DFT results

crystal; system; method; remark; Fermi-referenced Cr 2p3/2 XPS binding energy calibrated to a single measured peak [eV]
bare, unpassivated (110) NiAl; Cr atom (bonded to 6 C) of intact adsorbed Cr(CO)6, surface coverage 1.08 nm⁻²; PBEsol ΔSCF on r2SCAN+rVV10 geometries; "its lab check passed, but had no case like this; its calibration, in a metal, may not carry over; at best metastable, as a reacted form is lower; less sure for a transition metal in a compound"; 574.93